Calculated properties

formula	space group	functional	bulk modulus K [GPa]
LiAg3HfSe4	P-43m	LDA+U	40
IrPtAl2	Cmmm	MACE-MPA-0 (machine-learned potential)	248
LiAsCO	Cmcm	r2SCAN+D3(BJ)	25
Ti3TaZn2	P-3m1	HSE06	134